DFT results

BeHgPb₂As₄ in I-42m, #121
functional: PET-MAD-S 1.6 (machine-learned potential)
shear modulus (Hill average): 27.51 GPa
Young's modulus (Hill average): 70.61 GPa
elastic constant C11: 82.22 GPa
elastic constant C12: 43.08 GPa
elastic constant C13: 41.23 GPa
elastic constant C33: 74.42 GPa